{"formula": "AgNaClBr (11-20) surface", "sg": "R3m", "case": "6.2 Å slab", "xc": "DFT (PBE)", "mean nearest-neighbour distance [angstrom]": 2.612, "geometric slab thickness excluding atomic radii [angstrom]": 4.447, "minimum atomic pair distance r_min [angstrom]": 2.480}
{"formula": "SnGeSiN4 (010) surface", "sg": "P21/m", "case": "4.7 Å slab", "xc": "DFT (r2SCAN)", "mean nearest-neighbour distance [angstrom]": 1.761, "geometric slab thickness excluding atomic radii [angstrom]": 3.752, "minimum atomic pair distance r_min [angstrom]": 1.619}
{"formula": "Ni2Pd (10-10) surface", "sg": "P-3m1", "case": "6.9 Å slab", "xc": "DFT (PBE)", "mean nearest-neighbour distance [angstrom]": 2.452, "geometric slab thickness excluding atomic radii [angstrom]": 5.441, "minimum atomic pair distance r_min [angstrom]": 2.381}
{"formula": "wulfenite (PbMoO4)", "sg": "I41/a", "case": "(001) surface, 9.2 Å film", "xc": "DFT (PBE)", "mean nearest-neighbour distance [angstrom]": 1.917, "geometric slab thickness excluding atomic radii [angstrom]": 7.944, "minimum atomic pair distance r_min [angstrom]": 1.751}
{"formula": "TlCu2Se2 (101) surface", "sg": "I4/mmm", "case": "7.3 Å slab", "xc": "DFT (PBEsol)", "mean nearest-neighbour distance [angstrom]": 2.515, "geometric slab thickness excluding atomic radii [angstrom]": 6.515, "minimum atomic pair distance r_min [angstrom]": 2.309}
{"formula": "NbTaLi2O6 (11-20) surface", "sg": "R-3", "case": "7.7 Å slab", "xc": "DFT (PBEsol)", "mean nearest-neighbour distance [angstrom]": 1.921, "geometric slab thickness excluding atomic radii [angstrom]": 7.327, "minimum atomic pair distance r_min [angstrom]": 1.771}
{"formula": "In5PAs4 (100) surface", "sg": "I-4", "case": "19.1 Å slab", "xc": "DFT (PBEsol)", "mean nearest-neighbour distance [angstrom]": 2.598, "geometric slab thickness excluding atomic radii [angstrom]": 18.20, "minimum atomic pair distance r_min [angstrom]": 2.521}
{"formula": "rock-salt CrN (110) surface", "sg": "Fm-3m", "case": "8.6 Å slab", "xc": "DFT (PBEsol)", "remark": "not the ground state; doubtful", "mean nearest-neighbour distance [angstrom]": 1.902, "geometric slab thickness excluding atomic radii [angstrom]": 7.285, "minimum atomic pair distance r_min [angstrom]": 1.862}